Calculated properties

Ti3Co3Si2Ge (No. 174) / DFT (PBE) / crystal density: 6.255 g/cm3 / mean nearest-neighbour (NN) spacing: 2.423 angstrom / lattice parameter a: 6.096 angstrom / unit cell dimension c: 3.705 angstrom / avg. distance from Ge to its 9 NNs: 2.544 angstrom / avg. distance from Si to its 9 NNs: 2.468 angstrom
Hf2TiZrO8 (No. 111) / r2SCAN meta-GGA / crystal density: 8.063 g/cm3 / mean nearest-neighbour (NN) spacing: 1.992 angstrom / lattice parameter a: 5.039 angstrom / unit cell dimension c: 5.062 angstrom / avg. distance from Hf to its 4 NNs: 2.079 angstrom / avg. distance from Ti to its 4 NNs: 1.862 angstrom